With rVV10, we obtain for ScInSb₂S₆ [R3m] (-3% biaxial strain in the (0001) plane) a softest optical mode frequency at q = 0 (negative if unstable) of 20.06 cm^-1.
With MN15-L, we obtain for ZrTi₅N₆ [P-3m1] a DOS within ~0.4 eV of E_F of 0.350 states/eV per atom.
Calculations on VInSbF₆ [P3] with SCAN+rVV10 yield a maximum site-projected spin moment of 2.654 μB.
With rVV10, we obtain for boron tribromide [P6₃/m] a softest optical mode frequency at q = 0 (negative if unstable) of 32.51 cm^-1.
With PBEsol, we obtain for CaNiPt₂Al₂ [Cmmm] a DOS within ~0.4 eV of E_F of 0.355 states/eV per atom, a modulus of rigidity (Hill average) of 77.62 GPa, an aggregate Young's modulus Y (VRH) of 196.0 GPa, a maximum zone-centre phonon frequency ω_max of the modelled cell of 388.1 cm^-1, a ΔH_mix relative to CaNi₃Al₂ (P6/mmm) and CaPt₃Al₂ (P6/mmm) of -38.62 meV/atom and a Poisson's ratio (Hill) of 0.262.
With PBEsol+DMFT, we obtain for Zr₂VN₃ [Amm2] a largest long-lived d-shell local moment in the paramagnetic state of 0.371 μB, a largest unscreened (instantaneous) d-shell local moment of 1.721 μB and a ratio of the quasiparticle effective mass to the band mass of 1.238.
With rigid-ion Morse (force field), we obtain for Mg₂ZnO₃ [I4/mmm] an average volume per atom of 9.4 Å³/atom.
Calculations on HRhO₂ [Pmn2₁] with PBEsol+DMFT yield a largest long-lived d-shell local moment in the paramagnetic state of 0.023 μB and a largest unscreened (instantaneous) d-shell local moment of 1.006 μB.
Calculations on WSi [P4/nmm] with r2SCAN yield a softest optical mode frequency at q = 0 (negative if unstable) of 173.6 cm^-1.
Calculations on WCo₄Al₃ [I4/mmm] with r2SCAN yield a magnetic moment of 0.38 Bohr magnetons per atom.
With evGW0@r2SCAN, we obtain for NaFeO₆I [P312] a computed bandgap of 2.31 eV.
With LDA, we obtain for SnFe₃Ge₂ [P6/mmm] a magnetic moment of 0.61 Bohr magnetons per atom.
With r2SCAN, we obtain for TaFeRh₂ [P4/mmm] (remark: doubtful) an enthalpy of formation of -0.45 eV per atom.
Calculations on MgVAsO₂F₈ [Cm] with r2SCAN+D3(BJ) yield an enthalpy of formation of -2.65 eV per atom.
With HISS, we obtain for Ni2PdPt3Sb6 [R-3] a DOS within ~0.4 eV of E_F of 0.326 states/eV per atom and a ΔH_mix relative to NiPtSb₂ (P-3m1) and PdPtSb₂ (P-3m1) of 15.29 meV/atom.
With PET-OMAD-S (machine-learned potential), we obtain for ZrW2Si2 [P4/mbm] a softest optical mode frequency at q = 0 (negative if unstable) of -63.36 cm^-1.
Calculations on Be₄S₃O [P-43m] with SevenNet-l3i5+D3(BJ) (machine-learned potential) yield an average volume per atom of 11.8 Å³/atom.
Calculations on NiSc [Pm-3m] with PBEsol yield a compression modulus of 119 GPa.
Calculations on Nb₂Ti₂C₃ [R3m] (on the lattice of Nb2V2C3) with HSE06 yield a computed bandgap of 0.00 eV.
Calculations on Ta₃Ni [Pm-3n] (on the lattice of V3Ni) with MS-B86bl yield a DOS within ~0.2 eV of E_F of 0.794 states/eV per atom and a maximum site-projected spin moment of 0.000 μB.
Calculations on Hf₂TiVN [P4/mmm] with PBEsol yield an enthalpy of formation of -0.70 eV per atom.
Calculations on DyAg₃Ga₂ [P6/mmm] with MACE-MPA-0 (machine-learned potential) yield a modulus of rigidity (Hill average) of 30.40 GPa, an aggregate Young's modulus Y (VRH) of 80.33 GPa, a C11 of 116.2 GPa, a C12 of 56.97 GPa, a C13 of 51.04 GPa and a C33 of 124.5 GPa.
With HSE06, we obtain for Al₃PSb₂ [P3m1] a computed bandgap of 1.00 eV.
With r2SCAN+D3(BJ), we obtain for P₈Se₃S [P1] a mean interatomic distance between sulfur and its 2 nearest neighbouring atoms of 2.155 Å.